Calculated properties

A Zn atom (neighbours O at 1.93, 1.93 and 1.99 Å; nearest metal Zn at 2.53 Å; 2.21 Å from the defect) at an O vacancy (charge +1; the missing O was bonded to 5 Zn; nearest metals Zn at 2.2 Å, Zn at 2.2 Å, Zn at 2.3 Å, Zn at 2.4 Å and Zn at 2.7 Å) in amorphous gallium zinc oxide with an atomic Ga:Zn ratio of 1:5 was studied in HSE06 on r²SCAN geometries (remark: not checked against measurements; a learned potential made the glass; it may ionize in a larger cell; the isotropic part lacks core polarization; this form is never the stable one in HSE06), where its Fermi contact term a_iso for ⁶⁷Zn equals 144 MHz, its principal ⁶⁷Zn HFCC (smallest in magnitude) equals 133 MHz, its intermediate-magnitude principal component of the zinc-67 hyperfine interaction equals 137 MHz and its largest-magnitude ⁶⁷Zn A-tensor principal component equals 162 MHz. Within HSE06 on r²SCAN geometries, a Zn atom (neighbours O at 1.95, 1.96 and 1.97 Å; nearest metal Zn at 2.79 Å; 2.14 Å from the defect) at an O vacancy holding one H (charge 0; as H on metal; the missing O was bonded to 1 In and 2 Zn; nearest metals Zn at 1.8 Å, In at 1.9 Å, Zn at 2.1 Å, Zn at 2.5 Å and Zn at 3.2 Å) in low-density non-crystalline InGaZnO4 (mass density 5.24 g/cm³) (remark: not checked against measurements; a learned potential made the glass; the isotropic part lacks core polarization; this form is never the stable one in HSE06) is found to have a Fermi contact term a_iso for ⁶⁷Zn of 34.8 MHz, a principal ⁶⁷Zn HFCC (smallest in magnitude) of 29.2 MHz, an intermediate-magnitude principal component of the zinc-67 hyperfine interaction of 31.6 MHz and a largest-magnitude ⁶⁷Zn A-tensor principal component of 43.5 MHz. A Zn atom (neighbours O at 1.87, 1.91 and 1.92 Å; nearest metal Ga at 2.84 Å; 2.53 Å from the defect) at an O vacancy holding one H (charge 0; as H on metal; the missing O was bonded to 2 Ga and 1 Zn; nearest metals Zn at 1.9 Å, Ga at 2.0 Å, Ga at 2.0 Å, Zn at 2.5 Å and Ga at 3.3 Å) in amorphous gallium zinc oxide with an atomic Ga:Zn ratio of 1:2 was studied in HSE06 on r²SCAN geometries (remark: not checked against measurements; a learned potential made the glass; it may ionize in a larger cell; the isotropic part lacks core polarization; this form is never the stable one in HSE06), where its Fermi contact term a_iso for ⁶⁷Zn equals 54.2 MHz, its principal ⁶⁷Zn HFCC (smallest in magnitude) equals 46.8 MHz, its intermediate-magnitude principal component of the zinc-67 hyperfine interaction equals 47.7 MHz and its largest-magnitude ⁶⁷Zn A-tensor principal component equals 68.0 MHz. Within LAK on r²SCAN geometries, a Zn atom (neighbours O at 1.94, 1.95, 1.97 and 2.03 Å; H at 1.85 Å; nearest metal Zn at 2.70 Å; 1.85 Å from the defect) at interstitial H (charge 0; as H on metal; nearest metals Zn at 1.7 Å, Zn at 1.9 Å, In at 2.1 Å, In at 2.7 Å and Zn at 3.1 Å) in amorphous indium zinc oxide with an atomic In:Zn ratio of 1:3 (remark: a learned potential made the glass; the structure isn't a minimum in HSE06; the isotropic part lacks core polarization; this form is never the stable one in HSE06) is found to have a Fermi contact term a_iso for ⁶⁷Zn of -36.0 MHz, a principal ⁶⁷Zn HFCC (smallest in magnitude) of -24.2 MHz, an intermediate-magnitude principal component of the zinc-67 hyperfine interaction of -38.7 MHz and a largest-magnitude ⁶⁷Zn A-tensor principal component of -45.0 MHz.